At the HSE level, a neutral Vac(Si) center (site 6 of 6) in SnSi₆ (C2/m, monoclinic) (42-atom host supercell, Sn-rich regime) (remark: doubtful: it includes the strain energy of another functional's geometry) shows a formation energy of 2.76 eV.
According to PET-OMat-S (machine-learned potential), a Ni(Mn) center in MnB (I4₁/amd, tetragonal) (substituted fraction x = 1/16) has a substitution energy E_sub of 0.90 eV.